DFT results

## titanium nitride (TiN) in Fm3̄m, tensile loading in the [210] direction, uniaxial stress state
r²SCAN results
remark: past the first instability in r2SCAN
transverse strain perpendicular to the loading direction and to [001] at 12.5% tensile strain: -2.7 %
transverse strain perpendicular to the loading direction and to [001] at 15% tensile strain: -3.2 %
transverse strain perpendicular to the loading direction and to [001] at 17.5% tensile strain: -3.6 %
transverse strain perpendicular to the loading direction and to [001] at 20% tensile strain: -3.9 %

## aqueous cleavage of the Sn-O bond of Sn(OH)3-OGa(OH)2(H2O) (a cluster model of an oxide of In, Ga, Zn or Sn, such as IGZO or ITO) by H3PO4, 3 additional explicit water molecules, 1 M etchant, pathway in which the metal first binds the incoming group
ωB97M-V/SMD//B3LYP-D4 results
remark: this method missed its lab check; rough, as its top isn't a saddle; the metal has fewer neighbors than in many solids, so may react far more easily than its film; the metal may hold too few waters; ωB97M-V's barriers on metals are below measured ones; forms with a further bridge, which can be much lower, were left out
free energy of activation ΔG_act (25 °C, max. rise from reactants or any prior minimum): 60.6 kJ mol⁻¹
log10 of the pseudo-first-order Eyring rate constant per bond in s⁻¹ at 25 °C and 1 mol/L etchant: 2.2

## bilayer of WSSe (S-W-Se from the bottom) on MoSSe (S-Mo-Se from the bottom) in AbA CaC stacking, site letters run upward, cations lowercase and anions uppercase, layers constrained to equal in-plane lattice constants
rev-vdW-DF2 results
remark: not checked against measurements
dipole potential step (upper vacuum relative to lower vacuum): 1468.7 mV
wavenumber of the rigid-layer shear mode: 16.7 cm⁻¹
rigid-layer breathing mode frequency: 30.0 cm⁻¹

## amorphous form of In₂O₃, In atom (bonded to 5 O; 3.13 Å from the defect) at interstitial H (charge +1; as a hydroxyl; nearest metals In at 2.7 Å, In at 2.8 Å, In at 3.1 Å, In at 3.2 Å and In at 3.2 Å)
HSE06 on r2SCAN geometries results
remark: such values missed their lab check, which had only other elements; a learned potential made the glass; includes a lasting rearrangement of the glass; the sign means little, as η is near 1
¹¹⁵In NMR quadrupolar coupling parameter C_Q: 137 MHz